Calculated properties

O vacancy with 2 Al in place of 2 Hf beside it near the interface of monoclinic HfO2(001) on amorphous SiO2, distance to interface 1 = 0.7 Å, in m-HfO2 / r2SCAN meta-GGA (remark: one site in one model; shallow levels aren't counted) / stable charge state (EF at VBM of monoclinic HfO2): 2 e / stable charge with the Fermi level at the CBM of monoclinic HfO2: -2 e